Within PBEsol+U+D3(BJ)-ATM, VNbO5 (No. 129) (remark: without LO-TO splitting) is found to have a highest zone-center phonon frequency of 930 cm⁻¹.

scheelite-type BaWO4 (No. 88) was studied in PBEsol, where its highest zone-centre vibration of the computed cell equals 919.4 cm⁻¹.

SrCuSbF (No. 129) was studied in PBEsol, where its volume equals 20.1 Å³ per atom.

Within HSE06, Cd2Hg3S3Se2 (Imm2) is found to have a calculated smallest direct gap of 0.728 eV and a hole mass (harmonic mean over directions) of 0.183 m_e.